HfO₂ (polar orthorhombic, Pca2_1) co-doped with Al on 6.25% and Sc on 6.25% of cation sites, with charge-compensating vacancies on 3.12% of the O sublattice, fully relaxed Hf₂₈Al₂Sc₂O₆₂ supercell, one special quasi-random structure by r2SCAN+rVV10 -> mean Al charge state from Bader partitioning, positive for electron loss 2.59 e, mean Hf charge state from Bader partitioning, positive for electron loss 2.72 e, mean Sc charge state from Bader partitioning, positive for electron loss 2.13 e, mean O charge state from Bader partitioning, positive for electron loss -1.38 e
AlN (wurtzite), Er content 16.7% of cation sites, fully relaxed Al₄₀Er₈N₄₈ supercell, one special quasi-random structure by r2SCAN+rVV10 -> mean Al charge state from Bader partitioning, positive for electron loss 2.49 e, mean Er charge state from Bader partitioning, positive for electron loss 1.90 e, mean N charge state from Bader partitioning, positive for electron loss -2.39 e
AlN (wurtzite), B content 16.7% of cation sites, (0001)-oriented film at +1% biaxial strain, single Al₄₀B₈N₄₈ special quasirandom structure by r2SCAN+rVV10 -> mean Al charge state from Bader partitioning, positive for electron loss 2.50 e, mean B charge state from Bader partitioning, positive for electron loss 2.18 e, mean N charge state from Bader partitioning, positive for electron loss -2.44 e
Al₀.₇₅Sc₀.₂₅N (wurtzite), Y content 16.7% of cation sites, (0001)-oriented film at +2% biaxial strain, single Al₂₈Sc₁₂Y₈N₄₈ special quasirandom structure by r2SCAN+rVV10 -> mean Al charge state from Bader partitioning, positive for electron loss 2.48 e, mean Y charge state from Bader partitioning, positive for electron loss 1.98 e, mean Sc charge state from Bader partitioning, positive for electron loss 1.89 e, mean N charge state from Bader partitioning, positive for electron loss -2.25 e
Zn-W co-doped h-BN-like AlN (25% Zn, 8.33% W of cation sites), constrained to be planar, fully relaxed Al₃₂Zn₁₂W₄N₄₈ supercell, one special quasi-random structure by r2SCAN+rVV10 (remark: an electronic state is unsure) -> mean Al charge state from Bader partitioning, positive for electron loss 2.52 e, mean W charge state from Bader partitioning, positive for electron loss 2.46 e, mean Zn charge state from Bader partitioning, positive for electron loss 1.16 e, mean N charge state from Bader partitioning, positive for electron loss -2.18 e
Pca2₁ ZrO₂ with Al on 9.38% and V on 9.38% of the cation sites, fully relaxed Zr₂₆Al₃V₃O₆₄ supercell, one special quasi-random structure by r2SCAN+rVV10 (remark: the polar phase is strongly distorted) -> mean Al charge state from Bader partitioning, positive for electron loss 2.59 e, mean Zr charge state from Bader partitioning, positive for electron loss 2.68 e, mean V charge state from Bader partitioning, positive for electron loss 2.36 e, mean O charge state from Bader partitioning, positive for electron loss -1.32 e
rock salt Al0.75Sc0.25N with Y on 16.7% of the cation sites, stress-free, one quasi-random Al28Sc12Y8N48 cell by r2SCAN+rVV10 -> mean Al charge state from Bader partitioning, positive for electron loss 2.51 e, mean Sc charge state from Bader partitioning, positive for electron loss 1.89 e, mean Y charge state from Bader partitioning, positive for electron loss 1.96 e, mean N charge state from Bader partitioning, positive for electron loss -2.26 e
Al-substituted m-phase HfO₂ (P21/c) with an Al cation fraction of 6.25% and a compensating O-vacancy fraction of 1.56%, on a (001) polar-phase template at -1% epitaxial strain, in its own energetically favored orientation, one Hf₃₀Al₂O₆₃ quasirandom configuration by r2SCAN+rVV10 -> mean Al charge state from Bader partitioning, positive for electron loss 2.59 e, mean Hf charge state from Bader partitioning, positive for electron loss 2.71 e, mean O charge state from Bader partitioning, positive for electron loss -1.37 e